AgBiS2 (R-3m), n-type carriers
functional: r2SCAN + SOC
remark: The undoped crystal's own electrons and holes change the coefficient by 10 μV/K or more up to 10¹⁹ per cm³ at 600 K and up to 10²⁰ at 900 K, and the second set's often at heavier doping and lower temperature too. Those values, of which some even have their sign reversed, hang on the gap, and on giving electrons and holes the same relaxation time. r2SCAN usually makes a gap too narrow. HSE06 gives these bands a gap of 0.67 eV
Seebeck coefficient at 600 K (doping 1e+18 per cm³): 5 μV/K
Seebeck coefficient at 600 K (doping 1e+19 per cm³): -278 μV/K
Seebeck coefficient at 600 K (doping 1e+20 per cm³): -147 μV/K
Seebeck coefficient at 600 K (doping 1e+21 per cm³): -63 μV/K

LaPdBi (F-43m), at 600 K
functional: r2SCAN+rVV10
cubic forces at classical thermal displacements percent of harmonic: 24
four phonon percent of heat carrying phonons scattering: 20
tunnelling percent of conductivity: 5